At the r2SCAN+rVV10 level, the (201) facet of Ru₂OBr₂Cl₄ (Cm) shows a surface energy γ of 0.18 J/m^2.
According to r²SCAN, the (031) facet of Zr₃O (Imma) has a surface energy γ of 1.80 J/m^2.
At the r²SCAN level, the (114) surface of LaMnSiB3 (I4/mmm) shows a surface energy γ of 1.40 J/m^2.
According to r²SCAN, the (001) facet of BaMoO₃F₂ (P1̄) has a surface energy γ of 0.31 J/m^2.
At the r²SCAN level, the (111) facet of CoPd₅Si₂ (Pmn2₁) shows a surface energy γ of 1.57 J/m^2.
According to r²SCAN, the (110) surface of LuCo4Ge2 (P42/mnm) has a surface energy γ of 1.55 J/m^2.
At the r2SCAN+rVV10 level, the (101̄2) facet of Mo₂Mn₃Si (P6₃/mmc) shows a surface energy γ of 2.90 J/m^2.
At the r²SCAN level, the (211) facet of MnZn₂ (Fd3̄m) shows a surface energy γ of 1.36 J/m^2.
According to r²SCAN, the (112) facet of chalcopyrite beryllium silicon nitride (I4̄2d) has a surface energy γ of 3.39 J/m^2.
At the r²SCAN level, the (101̄) facet of ZrNb₃Mn₄Si₄ (Pm) shows a surface energy γ of 2.55 J/m^2.
According to r²SCAN, the (111) facet of Sr₃YCu₈O₁₆ (P4̄) has a surface energy γ of 1.27 J/m^2.
According to r2SCAN+rVV10, the (102) facet of chalcopyrite-type zinc tin antimonide has a surface energy γ of 0.68 J/m^2.
According to r2SCAN+rVV10, the (101) facet of Sn₄SbSe₇ (Cm) has a surface energy γ of 0.36 J/m^2.
According to r2SCAN+rVV10, the (11-1) surface of LiInI4 (P21/c) has a surface energy γ of 0.15 J/m^2.
According to r²SCAN, the (011) facet of MnFeSi₂ (P2₁) has a surface energy γ of 1.83 J/m^2.
At the r²SCAN level, the (011) facet of LiNd₂RuO₆ (P2₁/c) shows a surface energy γ of 1.11 J/m^2.